compound; case; method; remark; result
Rh(C2H4)2(acetylacetonate) adsorbed on the Rh(111) surface pre-covered by 5.7 NH species per nm²; 1.57 nm² cell, acac: acetylacetonate; optB88-vdW//rev-vdW-DF2; the same calculation in rev-vdW-DF2 missed its lab check on clean surfaces; chemisorption or physisorption energy (negative if bound) -1.42 eV
WCl5 on GaN(0001) where each top Ga atom carries either NH2 (three in four) or NH3 (one in four); coverage 0.95 per nm², intact; rev-vdW-DF2//r2SCAN+rVV10; "not checked against measurements; the slab has an unscreened polarization field; a bond of the surface opens"; E_slab+ads − E_slab − E_ads,free -0.76 eV
hydroxylated bixbyite Y2O3(111) (3.1 bridging OH per nm²) with adsorbed ClF3; coverage 0.52 per nm², intact; r2SCAN+rVV10; "not checked against measurements; at best metastable, as a reacted form is lower in r2SCAN+rVV10"; E_slab+ads − E_slab − E_ads,free -2.45 eV
OH on 4H-SiC(000-1) terminated by one H atom per surface C atom; coverage 1.02 per nm², intact; RPBE-D3//r2SCAN+rVV10; "not checked against measurements; a bond of the surface opens"; E_slab+ads − E_slab − E_ads,free -1.45 eV
SiH3N(CH3)2 adsorbate on Si-terminated NiSi2(111) bearing 15.6 Ni atoms nm⁻²; 1.15 nm² cell; r2SCAN+rVV10//rev-vdW-DF2; the same calculation in rev-vdW-DF2 missed its lab check on clean surfaces; chemisorption or physisorption energy (negative if bound) -2.79 eV
BCl3 on Ge(110) whose top Ge atoms each carry one H; coverage 0.74 per nm², intact; rev-vdW-DF2//r2SCAN+rVV10; not checked against measurements; E_slab+ads − E_slab − E_ads,free -0.27 eV
SiMe3(OMe) adsorbed on Si(111), with one H on each top Si atom; coverage 0.87 per nm², intact; HSE06-D3//r2SCAN+rVV10; not checked against measurements; E_slab+ads − E_slab − E_ads,free -0.42 eV
HBr adsorbed on diamond(111), with one H on each top C atom; coverage 1.14 per nm², intact; ωB97M-V//r2SCAN+rVV10; not checked against measurements; E_slab+ads − E_slab − E_ads,free -0.16 eV
CH3 adsorbed on Al-terminated RuAl(100) with 14.9 × 10¹⁴ atoms/cm² of predeposited Al; 1.07 nm² cell; rev-vdW-DF2; "this method missed its lab check on clean surfaces; the layer is metastable"; "chemisorption or physisorption energy (negative if bound) -2.42 eV; ΔE_ads relative to the clean surface (positive = weaker adsorption) -0.07 eV"
Ni(tmeda)Cl2 adsorbed on Ni/Si-terminated NiSi(111) precovered with 2.6 N(CH3)2 per nm²; 1.54 nm² cell, tmeda: tetramethylethylenediamine; r2SCAN+rVV10//rev-vdW-DF2; "the same calculation in rev-vdW-DF2 missed its lab check on clean surfaces; an adsorbed state may be short-lived; may be bound too weakly, as this method favours another spin"; chemisorption or physisorption energy (negative if bound) -0.40 eV
AsH3/monolayer WSe2, freestanding; coverage 0.66 per nm², intact; ωB97M-V//r2SCAN+rVV10; not checked against measurements; E_slab+ads − E_slab − E_ads,free -0.23 eV
RuCl4 on Ru(0001) with 23.6 preadsorbed B atoms per nm²; 1.02 nm² cell; r2SCAN+rVV10//rev-vdW-DF2; "the same calculation in rev-vdW-DF2 missed its lab check on clean surfaces; the surface itself rearranges; a bond is so stretched that an adsorbate may be little more than its pieces; an adsorbed state may be short-lived; the layer has a lower arrangement that the search missed; the search may have missed a lower arrangement of the layer; may be bound too weakly, as this method favours another spin"; chemisorption or physisorption energy (negative if bound) -4.77 eV
CH4 adsorbed on hydroxylated MgO(111), with 13.1 bridging OH per nm²; coverage 1.09 per nm², intact; r2SCAN+rVV10; not checked against measurements; E_slab+ads − E_slab − E_ads,free -0.13 eV
SiH3N(CH3)2 adsorbate on Si-terminated NbSi2(10-12) bearing 5.2 I atoms nm⁻²; 1.53 nm² cell; optB88-vdW//rev-vdW-DF2; "the same calculation in rev-vdW-DF2 missed its lab check on clean surfaces; an adsorbed state may be short-lived"; chemisorption or physisorption energy (negative if bound) -0.79 eV
Al(C2H5)3 adsorbate on Al-terminated Al3Ti(110) bearing 12.9 F atoms nm⁻²; 1.4 nm² cell; r2SCAN+rVV10//rev-vdW-DF2; "the same calculation in rev-vdW-DF2 missed its lab check on clean surfaces; the surface itself rearranges; the search may have missed a lower arrangement of the layer; may include a further rebuilding of the surface"; chemisorption or physisorption energy (negative if bound) -1.30 eV
SiH3N(CH3)2 on the Si-terminated tetragonal MoSi2(112) surface at an initial Cl coverage of 8.1 atoms/nm²; 1.24 nm² cell; rev-vdW-DF2; "this method missed its lab check on clean surfaces; the surface itself rearranges; the layer has a lower arrangement that the search missed; may include a further rebuilding of the surface"; chemisorption or physisorption energy (negative if bound) -0.52 eV